Compound	Symmetry	Functional	ΔHf [eV atom⁻¹]	experiment
Ni₄Cu₃NdO₁₂	No. 204	r²SCAN	-1.29	-
Zn₄Pd₁₁Ni	No. 111	r²SCAN	-0.31	-
YScSn	I4/mmm	PBEsol	-0.71	-
Al₂TiGe	No. 63	r²SCAN	-0.25	-
Hf₃YN₅	No. 63	HSE06	-1.81	-
Ge₃As₂Te₆	No. 186	rev-vdW-DF2	-0.03	-
Y2O3	Pbcn	r²SCAN	-3.81	Y2O3 (C): formation enthalpy -1905.3 kJ/mol (298 K)
WSnNaRb₂Cs₂O₃F₉	No. 160	r²SCAN	-2.86	-
NaRbGe₂O₅	No. 14	r2SCANh	-1.91	-
TiFeSr₂O₆	No. 123	r2SCAN+U	-2.84	-
Ce₃P₄O₁₆	No. 2	r2SCAN+U	-3.00	-
KAg3Hg2Ge2S8	P-4	r²SCAN	-0.41	-